C12H19NOZn (space group P-1) by r²SCAN+rVV10 => field gradient Vzz (N) -6.52 ×10²¹ V/m², field gradient's asymmetry (N) 0.01, quadrupole coupling size (N) 3.22 MHz, highest NQR line (N) 2.43 MHz, field gradient Vzz (Zn) -12.6 ×10²¹ V/m², field gradient's asymmetry (Zn) 0.24
Ca3La2Ru2 (space group C2/m) by r²SCAN => field gradient Vzz (La) -14.6 ×10²¹ V/m², field gradient's asymmetry (La) 0.43, quadrupole coupling size (La) 72.9 MHz, highest NQR line (La) 15.3 MHz, field gradient Vzz (Ru) -7.24 ×10²¹ V/m², field gradient's asymmetry (Ru) 0.71
LaTi2O5 (space group Pmmn, No. 59) by r²SCAN+U => field gradient Vzz (La) -18.8 ×10²¹ V/m², field gradient's asymmetry (La) 0.82, quadrupole coupling size (La) 93.5 MHz, highest NQR line (La) 18.6 MHz, field gradient Vzz (Ti) 4.87 ×10²¹ V/m², field gradient's asymmetry (Ti) 0.46
Eu3Ag2 (space group P4/mbm) by r²SCAN => field gradient Vzz (Ag) -4.27 ×10²¹ V/m², field gradient's asymmetry (Ag) 0.51